DFT results

With LAK on r2SCAN geometries, we obtain for an O atom (bonded to 1 In and 2 Ga; 3.04 Å from the defect) at an O vacancy (charge +2; the missing O was bonded to 1 In and 2 Ga; nearest metals Ga at 1.9 Å, Ga at 2.0 Å, In at 2.6 Å, In at 3.0 Å and Zn at 3.5 Å) in low-density a-InGaZnO4 (ρ = 5.24 g/cm³) (remark: such values missed their lab check; a learned potential made the glass) a ¹⁷O QCC (C_Q) of 5.66 MHz.

Calculations on an O atom (bonded to 1 In, 1 Ga and 1 Zn; 1.73 Å from the defect) at an O vacancy holding two H (charge +2; as one H on metal and a hydroxyl; the missing O was bonded to 3 In and 1 Ga; nearest metals Ga at 1.8 Å, In at 2.3 Å, In at 2.5 Å, In at 2.5 Å and Ga at 3.6 Å) in In-Ga-Zn oxide (amorphous, 2:1:2 metal atomic ratio) with HSE06 on r2SCAN geometries (remark: such values missed their lab check; a learned potential made the glass) yield a ¹⁷O QCC (C_Q) of 3.31 MHz.

Calculations on an O atom (bonded to 3 In and 1 Zn; 3.12 Å from the defect) at an O vacancy holding two H (charge +2; as one H on metal and a hydroxyl; the missing O was bonded to 3 In and 1 Zn; nearest metals In at 2.0 Å, In at 2.5 Å, In at 2.6 Å, Zn at 2.6 Å and In at 3.6 Å) in In-Ga-Zn oxide (amorphous, 5:1:3 metal atomic ratio) with HSE06 on r2SCAN geometries (remark: such values missed their lab check; a learned potential made the glass) yield a ¹⁷O QCC (C_Q) of -1.38 MHz.

Calculations on an O atom (bonded to 2 Ga and 2 Zn at 1.84 to 2.24 Å) in In-Ga-Zn oxide (amorphous, 1:1:4 metal atomic ratio) (melt-quench model no. 1, without defects) with HSE06 on r2SCAN geometries (remark: such values missed their lab check; a learned potential made the glass) yield a ¹⁷O QCC (C_Q) of 3.72 MHz.

Calculations on an O atom (bonded to 3 Ga; 2.90 Å from the defect) at interstitial H (charge -1; as H on metal; nearest metals Zn at 1.7 Å, Zn at 1.7 Å, Ga at 2.8 Å, Ga at 3.0 Å and Ga at 3.4 Å) in In-Ga-Zn oxide (amorphous, 1:3:2 metal atomic ratio) with DFT-r2SCAN (remark: such values missed their lab check; a learned potential made the glass; usually not the lowest form at this charge) yield a ¹⁷O QCC (C_Q) of 5.54 MHz and an EFG asymmetry parameter η of 0.45.

Calculations on an O atom (of a hydroxyl; neighbours Zn at 1.94 Å (which has 4 O), Ga at 1.96 Å (5 O), Zn at 2.23 Å (5 O); H at 0.978 Å; 0.98 Å from the defect) at interstitial H (charge +1; as a hydroxyl; nearest metals Ga at 2.3 Å, Zn at 2.4 Å, Ga at 2.5 Å, Zn at 2.7 Å and Ga at 2.9 Å) in In-Ga-Zn oxide (amorphous, 1:2:1 metal atomic ratio) with LAK on r2SCAN geometries (remark: such values missed their lab check; a learned potential made the glass; the sign means little, as η is near 1) yield a ¹⁷O QCC (C_Q) of -5.50 MHz and an EFG asymmetry parameter η of 0.89.

With LAK on r2SCAN geometries, we obtain for an O atom (bonded to 3 In and 1 Zn; 2.87 Å from the defect) at an O vacancy holding one H (charge -1; as H on metal; the missing O was bonded to 3 In and 1 Zn; nearest metals Zn at 1.9 Å, In at 2.2 Å, In at 2.6 Å, In at 3.1 Å and Zn at 3.7 Å) in In-Ga-Zn oxide (amorphous, 1:1:2 metal atomic ratio) (remark: such values missed their lab check; a learned potential made the glass; metals trap two of the electrons, and in HSE06 such forms are almost never as stable as charge +1; includes a lasting rearrangement of the glass) a ¹⁷O QCC (C_Q) of 1.20 MHz.

With HSE06 on r2SCAN geometries, we obtain for an O atom (bonded to 3 In; 2.87 Å from the defect) at an O vacancy (charge 0; the missing O was bonded to 3 In; nearest metals In at 1.5 Å, In at 2.0 Å, In at 2.3 Å, In at 3.4 Å and In at 3.6 Å) in amorphous In2O3 (remark: such values missed their lab check; a learned potential made the glass; it may ionize in a larger cell) a ¹⁷O QCC (C_Q) of 5.66 MHz.

With HSE06 on r2SCAN geometries, we obtain for an O atom (bonded to 1 Ga and 3 Zn at 1.85 to 2.07 Å) in amorphous GaZnO_x (Ga/Zn = 1/2) (melt-quench model no. 1, without defects) (remark: such values missed their lab check; a learned potential made the glass) a ¹⁷O QCC (C_Q) of -2.51 MHz.

With DFT-r2SCAN, we obtain for an O atom (bonded to 2 In and 1 Ga at 1.86 to 2.15 Å) in In-Ga-Zn oxide (amorphous, 2:1:1 metal atomic ratio) (melt-quench model no. 4, without defects) (remark: such values missed their lab check; a learned potential made the glass) a ¹⁷O QCC (C_Q) of 5.15 MHz and an EFG asymmetry parameter η of 0.51.

With LAK on r2SCAN geometries, we obtain for an O atom (bonded to 1 In and 3 Zn; 3.06 Å from the defect) at interstitial H (charge +1; as a hydroxyl; nearest metals Zn at 2.2 Å, Zn at 2.3 Å, Zn at 2.4 Å, In at 2.8 Å and In at 2.9 Å) in In-Ga-Zn oxide (amorphous, 5:1:6 metal atomic ratio) (remark: such values missed their lab check; a learned potential made the glass; the sign means little, as η is near 1) a ¹⁷O QCC (C_Q) of 2.08 MHz.

With HSE06 on r2SCAN geometries, we obtain for an O atom (bonded to 2 In, 1 Ga and 1 Zn; 3.85 Å from the defect) at interstitial H (charge -1; as a hydroxyl; nearest metals Zn at 2.6 Å, Ga at 2.6 Å, In at 2.8 Å, Ga at 2.9 Å and Zn at 3.3 Å) in In-Ga-Zn oxide (amorphous, 3:2:1 metal atomic ratio) (remark: such values missed their lab check; a learned potential made the glass; metals trap two of the electrons, and in HSE06 such forms are almost never as stable as charge +1; includes a lasting rearrangement of the glass) a ¹⁷O QCC (C_Q) of 2.16 MHz.